DFT results

1. vanadium nickel silicide (V$_2$Ni$_3$Si) (R$\bar{3}$m): r²SCAN V/N 11.7 A^3/atom